Q: What does r²SCAN+rVV10 give for the (111) facet of cesium tungsten selenide (Cs2WSe4) (space group Pnma, orthorhombic)?
A: The surface energy is 0.2 J/m².

Task: estimate the r²SCAN+rVV10 result for the (110) facet of cesium tin phosphide (Cs2SnP2) (space group Ibam, orthorhombic).
Answer: surface energy 0.3 J/m²

Task: estimate the DFT-r2SCAN result for the (11-20) facet of scandium iron telluride (Sc6FeTe2) (space group P-62m, hexagonal).
Answer: surface energy 0.9 J/m²

Task: estimate the r²SCAN+rVV10 result for the (111) facet of zirconium nitride (Zr2N) (space group P4_2/mnm, tetragonal).
Answer: surface energy 2.3 J/m²

Task: estimate the DFT-r2SCAN result for the (116) facet of Be2SnGeP4 (space group I-4, tetragonal).
Answer: surface energy 1.1 J/m²

Q: What does DFT-r2SCAN give for the (001) facet of potassium phosphide (K4P3) (space group Cmcm, orthorhombic) (remark: may be polar)?
A: The surface energy is 0.3 J/m².

Q: What does DFT-PBEsol give for the (21-30) facet of BaAl5 intermetallic (space group P6/mmm, hexagonal)?
A: The surface energy is 0.9 J/m².

Q: What does DFT-r2SCAN give for the (211) facet of GdPt4In intermetallic (space group F-43m, cubic)?
A: The surface energy is 1.4 J/m².

Task: estimate the DFT-r2SCAN result for the (110) facet of CaLaMgTaO6 (space group Pc, monoclinic).
Answer: surface energy 1.4 J/m²

Q: What does r²SCAN+rVV10 give for the (311) surface of TaRuB (space group Pmma)?
A: The surface energy is 3.2 J/m².

Q: What does DFT-r2SCAN give for the (115) facet of radium rhodium boride (Ra5Rh14B10) (space group Fmmm, orthorhombic)?
A: The surface energy is 0.8 J/m².

Q: What does DFT-PBEsol give for the (001) surface of CaRu2Al2B (space group P4/mmm)?
A: The surface energy is 1.2 J/m².